First-principles data

an O vacancy near the interface of orthorhombic Hf0.5Zr0.5O2(100) on amorphous SiO2, 5.7 Å into the amorphous SiO2 from interface 1, at a site bonded to 2 Si by DFT-r2SCAN (remark: one site in one model; a metastable level in HSE06; includes a wider rearrangement of the stack; not converged with the cell's size; the same calculation in HSE06 missed its lab check) => transition level above valence band of orthorhombic Hf0.5Zr0.5O2 (+2/+1) 2.53 eV, transition level above valence band of orthorhombic Hf0.5Zr0.5O2 (+1/0) 2.39 eV